According to r²SCAN+rVV10, the BCl3/TaC(100) adsorption system with a bare substrate (non-dissociative adsorption, θ = 0.78 nm⁻²) has a shortest interfacial Cl-Ta bond, adsorbate Cl to substrate Ta of 2.54 Å, a shortest interfacial B-C bond, adsorbate B to substrate C of 1.57 Å and a largest change in B-Cl bond length on adsorption of 0.280 Å.
At the PBEsol ΔSCF on r²SCAN+rVV10 geometries level, a C atom (bonded to H, O and C, and to O of the surface) of intact adsorbed benzaldehyde on hydroxylated monoclinic ZrO2 (-111) facet with 4.5 μ-OH groups per nm² (adsorbed at an areal density of 0.75/nm²) (remark: its lab check passed, but had no case like this; a bond of the surface opens) shows a binding energy E_b of the carbon 1s level with respect to the vacuum level of the surface without adsorbates (calibrated to one measured line) of 292.50 eV.
At the ωB97M-V/SMD//B3LYP-D4 level, the aqueous cleavage of the Zr-O bond of Zr(OSiH3)2(OH)-OSiH3 (a cluster model of a silicate of Zr) by H3PO4 (3 further explicit waters, etchant at 1 mol/L, a path on which the metal first binds the new group) (remark: this method missed its lab check; includes the metal's uptake of water; the metal may hold too few waters; forms with a further bridge, which can be much lower, were left out) shows a ΔG_RC relative to isolated reactants (T = 25 °C) of -50.8 kJ mol⁻¹, a Gibbs energy of activation Δ‡G for TS1 measured from the isolated reactants (formation of the Zr-O bond, 25 °C) of -15.0 kJ mol⁻¹, a Gibbs free energy of the first intermediate (bond intact, new non-water ligand on the metal) relative to the separated reactants at 25 °C of -72.0 kJ mol⁻¹, a free energy of intermediate 2, with the bond unbroken and a new non-aqua ligand on the metal centre, relative to the isolated reactants at 25 °C of -44.6 kJ mol⁻¹, a Gibbs free energy change from the isolated reactants to transition state 3 (zirconium–oxygen bond scission) at 25 °C of -19.9 kJ mol⁻¹ and a ΔG(separated reactants → product complex) at 25 °C of -43.5 kJ mol⁻¹.
At the RPBE on rescaled r²SCAN geometries level, a free-standing 1.17 nm thick (001) film of TaAs in I41md (8 atomic layers, unlike faces with the top one Ta-terminated, with 8.4 F atoms/nm² adsorbed in an ordered layer on the top face, 300 K, current along the less conductive in-plane <100> axis) (remark: not checked against measurements) shows a ballistic-limit G/W of 3.11 G₀/nm, a specific ballistic conductance G_b/A of 0.203 ×10¹⁵ S/m², a ballistic conductance per unit area normalised by its bulk value of 5.02 and a conductivity relative to bulk at the same constant relaxation time of 3.37.
According to r²SCAN on r²SCAN+rVV10 geometries, a surface Ta atom (bonded to H and 10 Ta, and to Ru of the adsorbate; 0.1 Å above the adsorbate-free surface's top heavy atom) beside reacted Ru(EtCp)2 (split into C14H17Ru (on Ta) and H (on Ta)) on clean Ta(110) surface (adsorbed at an areal density of 0.81/nm²) (remark: other products may be lower) has a ground-state Bader charge of Ta of 0.40 e and a Bader charge on core-ionised Ta, counting the hole's positive charge of -0.32 e.
According to HSE06, N on O's site next to a vacancy of Ga in beta-Ga2O3 in C2/m (on the Ga site with 4 O neighbours at a mean 1.84 Å and the O site with 3 Ga neighbours at a mean 1.87 Å, net spin 1 μB at charge -1 and 0 μB at charge -2, in a metastable form at charge -2) (remark: one charge is never the lowest (negative U)) has a mass-weighted atomic displacement between the relaxed -1 and -2 charge states of 4.90 amu^½ Å and a maximum displacement of any atom between the q = -1 and q = -2 geometries of 0.49 Å.
According to transition-state theory on RPBE, an individual W adatom on Al(111) at +1.5% (tensile) in-plane biaxial strain (remark: not checked against measurements; the prefactor is assumed, and may be tenfold off) has a surface exchange rate per path for the adatom at 25 °C of 9.7e+10 s⁻¹ and a surface exchange rate per path for the adatom at 100 °C of 2.8e+11 s⁻¹.
At the r²SCAN molecular dynamics level, a PKA on the S sublattice of MoS2 (2H stacking, PKA with 3 bonded Mo, 150-atom cell, 0 K, lattice from r2SCAN+rVV10, launched along [0.8 -1 0.2 -0.14] (60° from a bonded neighbour), path 1.4 Å from the S atom 2.8 Å in front, one trajectory with 13.1 eV recoil energy) shows a number of surviving Mo vacancies of 0.00, a number of surviving S vacancies of 1, a number of displaced atoms remaining (interstitial, off-site or antisite) of 1, a number of atoms that replaced another atom of the same element of 0.00 and a final PKA displacement of 5.0 Å.
According to rev-vdW-DF2, a bilayer of ZrSSe (S-Zr-Se from the bottom) on ZrSSe (Se-Zr-S from the bottom) in AcB CaB stacking (stacking order: bottom → top, anions: uppercase) (remark: not checked against measurements) has a ΔV (top vacuum − bottom vacuum) of -18.8 mV, an interlayer shear mode of rigid layers of 14.4 cm^-1, a rigid-layer breathing mode frequency of 35.0 cm^-1 and an electrostatic potential offset Δφ of the upper layer relative to the lower (averaged over atomic positions) of -13.4 mV.
According to LAK on r²SCAN geometries, an O atom (bonded to 3 In and 1 Zn at 2.07 to 2.29 Å) in a-InGaZnO (In:Ga:Zn = 3:2:1) (no defects, quench #6) (remark: such values missed their lab check; a learned potential made the glass) has an oxygen-17 quadrupolar coupling C_Q of 1.70 MHz.
According to ωB97M-V//ωB97X-D3(BJ), gaseous Y(NMe2)2(OH) (name: bis(dimethylamido)(hydroxo)yttrium) has a weight of N-centered 2p orbitals in the vertical-ionization hole orbital of 72 %, a weight of H-centered 1s orbitals in the vertical-ionization hole orbital of 18 %, a weight of Y-centered 4d orbitals in the vertical-ionization hole orbital of 4 % and a r.m.s. radius of the orbital that loses an electron on vertical ionisation of 1.7 Å.
At the HISS level, N-doped amorphous Ga-Zn-O (one N_O, Ga:Zn = 2:1) (for E_F at the conduction band minimum and ½N2 and ½O2 reservoirs, at the oxygen site formerly bound to gallium at 1.83 and 1.84 Å and zinc at 2.02 Å) (remark: a learned potential made the glass; not checked against measurements, and a related check on crystals missed; one site in one model) shows a ΔE_f (charge +1) of 7.11 eV and a ΔE_f (charge -1) of 3.66 eV.
At the r²SCAN+rVV10 level, the band of the antisymmetric Hf-O stretch of O bonded to three Hf (mixed with the skeletal bend at Hf bonded to seven O; antisymmetric Hf-O stretch of O bonded to two Hf; one mode per cell) at the reacting site before the step (O)2HfCl2* + H2O → (O)2HfCl(OH)* + HCl (earlier: HfCl4 binds at O-H and loses Cl as HCl, then the grafted group loses Cl as HCl to another O-H) on (-111) facet of monoclinic HfO2 hydroxylated to 2.3 terminal and 2.3 bridging OH sites per nm² (cell area 1.3 nm²) (remark: not checked against measurements; less sure, as it couples to atoms that were held) shows an IR band intensity per simulation cell (electric field along the surface normal) of 21 km/mol.
According to HSE06 (partly with r²SCAN force constants) + T-matrix and Boltzmann transport, a Mn_Si center in 4H-SiC (4H, Si(k) site, charge state -1, 4 unpaired electrons, free-carrier scattering neglected, defect concentration 1 × 10²⁰ cm⁻³, directionally averaged) (remark: the same calculation in r2SCAN missed its lab check on dopants that give free carriers; the defect's scattering is probably a little low; leaves out scattering by the defect's spin or reorientation; rough, as its electronic state depends on the k-points) has a lattice thermal conductivity at 300 K with defect scattering from force-constant changes only of 208 W/mK.
At the ωB97M-V//ωB97X-D3(BJ) level, gaseous Co(acac)(CO) (name: (acetylacetonato)(carbonyl)cobalt) (remark: spin-contaminated) shows a Co 3d weight in the excess-electron MO of the relaxed anion of 67 %, a Co 4s weight in the excess-electron MO of the relaxed anion of 24 % and a r_rms of the extra electron's orbital in the relaxed anion of 1.4 Å.
According to PBEsol with a finer k-mesh on r²SCAN+rVV10 geometries, a ferroelectric o-phase (Pca21) Hf0.5Zr0.5O2 (111) layer between two grounded Ru (0001) contacts (6 cation planes thick, ordered alloy, hcp Ru strained to fit the film, abrupt single-domain model, polarization counted from cubic fluorite, with Mo in place of all the outermost cations and 1 O added for each outermost cation at its top interface) (remark: not checked against measurements) has an areal energy difference ΔE/A (polarised up minus polarised down) of -0.63 J m-2.